Simulation summary

crystal  space group  functional  result
KPtAs  P2_13  HSE06, intrinsic part, bands filled at 300 K  spin Hall conductivity in HSE06 302 ħ/e S/cm; spin Hall conductivity in HSE06 with the spin along its own flow 19 ħ/e S/cm
Hg(SCN)2  C2/m  r²SCAN  calculated least direct gap 2.78 eV